Simulation summary

We ran r2SCAN+SOC on the (112̄0) surface of Ti₄AuC₂As [No. 187] (thickness t = 4.6 Å) and found that its E_vac − E_F is 3.96 eV.
When the (100) surface of Ni₃Ge [No. 139] (thickness t = 3.6 Å) is calculated with HISS (remark: doubtful), the E_vac − E_F is 4.79 eV.
We ran HSE on a (101) surface slab of PdAuAl₄ (around 14 Å thick, {111} surface in the parent cubic setting, substitutional In on the outermost Al sites) and found that its E_vac − E_F is 3.84 eV.
When the (010) surface of Ba₂N₂At [No. 15] (thickness t = 4.4 Å) is calculated with GGA-PBEsol, the E_vac − E_F is 2.17 eV.
We ran r²SCAN on a (001) surface slab of Mn₂Zn₅ (~10 Å thick ({11-23} of the parent hexagonal lattice), outermost Mn replaced by Ni) (remark: doubtful) and found that its E_vac − E_F is 4.29 eV.
When the (110) surface of NiAu₄ [No. 87] (thickness t = 13.4 Å) is calculated with r²SCAN, the E_vac − E_F is 5.08 eV.
When a 2D form of Zr₃TaSe₈ is calculated with DFT-LDA, the E_vac − E_F is 5.34 eV.
When the (100) surface of Hf₄NiGe [No. 97] (thickness t = 12.9 Å) is calculated with r²SCAN, the E_vac − E_F is 3.07 eV.
We ran r²SCAN on the (100) surface of SrAg₂GaGe [No. 107] (thickness t = 9.0 Å) and found that its E_vac − E_F is 3.54 eV.
When the (110) surface of BSi₂P [No. 122] (thickness t = 8.8 Å) is calculated with GGA-PBEsol, the E_vac − E_F is 4.76 eV.
When the (001) surface of CaMgIn [No. 62] (thickness t = 13.1 Å) is calculated with r2SCAN+SOC, the E_vac − E_F is 3.17 eV.
We ran MGGAC on a (112̄0) surface slab of LiZrSe₂ (thickness t ≈ 11 Å) and found that its E_vac − E_F is 4.26 eV.
When the (101) surface of ZrCo₂Ni₄ [No. 139] (thickness t = 11.0 Å) is calculated with AM05, the E_vac − E_F is 4.41 eV.
We ran HSE on the (110) surface of CaRhN [P4/mmm] (10.1 Å film) and found that its E_vac − E_F is 3.44 eV.
When the (100) surface of MoRu4Al3 [I4/mmm] (8.5 Å film) is calculated with GGA-PBEsol, the E_vac − E_F is 4.94 eV.
We ran HSE on the (101) surface of La₅In₃ [No. 140] (thickness t = 8.3 Å) and found that its E_vac − E_F is 3.18 eV.